DFT results

Formula	Space group	System	Method	Remark	Result	lab value
CoNi₃Si₈	Pm3̄m, no. 221	neutral Si on the Ni site, vs. pure elements, 24 atoms/cell	PET-OMat-S (machine-learned potential)	-	formation energy E_f 3.49 eV	-
MnFeAs	P6̄2m, no. 189	-	r2SCAN meta-GGA	doubtful: it includes the strain energy of another functional's geometry	heat of formation -0.23 eV/atom	-
NbP	I4₁md, no. 109	-	r2SCAN meta-GGA	-	heat of formation -1.10 eV/atom	-
TaMoSe₄	P6̄m2, no. 187	-	PBE+D3(BJ)	-	D(E) averaged from about 0.4 eV below to about 0.4 eV above E_F 0.364 states/eV per atom	-
Ga₃AlAs₄	Cm, no. 8	(0 1 0) surface, film 5.9 angstroms in thickness	PBE0@PBE	-	calculated E_g (direct) 2.171 eV	Ga0.75Al0.25As (alloy, F-43m): band gap = 1.81 eV (film, 300 K, direct, reflectivity)
Mn₂NiPd₃Ge₃	Amm2, no. 38	-	DFT (PBEsol)	-	volumetric mass density 9.336 g/cm³; average nearest-neighbour interatomic distance 2.513 Å; unit cell dimension a 2.972 Å; b lattice parameter 12.17 Å; c-axis length 6.942 Å; average distance from Mn to its 13 nearest neighbors 2.769 Å	-
pyrite-type NiS₂	Pa3̄, no. 205	(0 0 1) surface, film 8.3 angstroms in thickness	DFT (PBEsol)	-	average nearest-neighbour interatomic distance 2.148 Å; separation of the film's two opposite outermost atomic planes 6.836 Å; shortest interatomic contact 2.082 Å	-
CdZn₂S₂Se	P3m1, no. 156	(112̄0) surface, film 3.9 angstroms in thickness	DFT (PBEsol)	-	ionization potential 5.99 eV	-
Fe₂CoNi	Cm, no. 8	(0 1 0) surface, film 6.3 angstroms in thickness	DFT (PBE)	-	average nearest-neighbour interatomic distance 2.399 Å; separation of the film's two opposite outermost atomic planes 4.918 Å; shortest interatomic contact 2.351 Å	-
W2B	I4/mcm	(101) surface, 9.1 Å film	DFT (PBE)	-	E_surf 3.35 J/m²	-
monoclinic InSe	-	2D sheet, 3-layer stack	HSE06@PBE	-	ionization potential 5.78 eV	-
zinc-blende SiGe	-	(1 1 0) surface, H-passivated thin film, t = 7.9 Å	PBE0@PBE	-	EA 2.77 eV	-
NaNCO	Cm, no. 8	-	r2SCAN meta-GGA	-	mean atomic volume 13.6 Å³/atom	-
alpha-TiCl3	R-3	-	MACE-MPA-0 (machine-learned potential)	doubtful: it includes the strain energy of another functional's geometry	heat of formation -1.72 eV/atom	formation enthalpy = -691 kJ/mol (α, BiI3 type)
HgZnTe2	R3m	(11-20) surface, 6.8 Å film	DFT (PBE)	-	average nearest-neighbour interatomic distance 2.689 Å; separation of the film's two opposite outermost atomic planes 5.088 Å; shortest interatomic contact 2.627 Å	-
tetragonal KHF₂	-	(1 0 0) surface, film 8.4 angstroms in thickness	r2SCAN meta-GGA	-	ionization potential 8.59 eV	-
Ta₂TeS₃	-	2D sheet	DFT (PBEsol)	-	average nearest-neighbour interatomic distance 2.502 Å; thickness excluding van der Waals radii 4.023 Å; unit cell dimension a 6.693 Å; b lattice parameter 11.65 Å; average distance from S to its 3 nearest neighbors 2.452 Å; average distance from Te to its 3 nearest neighbors 2.801 Å	-
L10 NiCu	-	(1 1 0) surface, film 14.2 angstroms in thickness	BLYP	-	electron work function 4.36 eV	-
Sc₂Al	-	(101̄0)-cut slab, t ≈ 13 Å, outermost Sc atoms replaced with Zr	DFT (PBE)	-	electron work function 4.01 eV	-
TiPt2TeSSe4	-	sheet	rSCAN	-	EA 4.83 eV	-
AuSn₂Sb₂	C2/c, no. 15	(0 0 1) surface, film 9.8 angstroms in thickness	DFT (PBEsol)	-	D(E) averaged from about 0.2 eV below to about 0.2 eV above E_F 0.360 states/eV per atom	-
PbBiSbO₃S₃	P1, no. 1	-	r2SCAN meta-GGA	-	volumetric mass density 6.321 g/cm³; average nearest-neighbour interatomic distance 2.235 Å; average distance from Sb to its 3 nearest neighbors 2.004 Å; average distance from Bi to its 3 nearest neighbors 2.215 Å	-
LaCo₃Ni₂	Cmmm, no. 65	-	r2SCAN meta-GGA	doubtful: it includes the strain energy of another functional's geometry	mixing energy relative to LaNi₅ and LaCo₅ in the P6/mmm structure 10.45 meV/atom	-
NaMgBO₃	C2/c, no. 15	Ge on the B site, 16.7% Ge substitution	DFT (PBE)	-	net spin magnetization integrated over the cell 1 Bohr magnetons; max. atomic spin moment m_s 0.309 Bohr magnetons	-